Computed values

Crystal & Symmetry & Theory & Result \\
\hline
Zn4PF5 & I4/mcm & r2SCAN+rVV10 & net magnetic moment μ 0.0 Bohr magnetons per atom \\
CoSnF4 & C2/c & r2SCAN+U+rVV10 & calculated band gap 3.4 eV \\